Computed values

compound; space group; method; result
monoclinic Si2CN4; C2; r²SCAN+rVV10; calculated lowest direct bandgap 5.19 eV
CaNiSi2O6; C2/c; r²SCANh; "calculated lowest direct bandgap 5.32 eV; calculated density 3.84 g/cm³; energy above the convex hull of competing phases -14 meV per atom"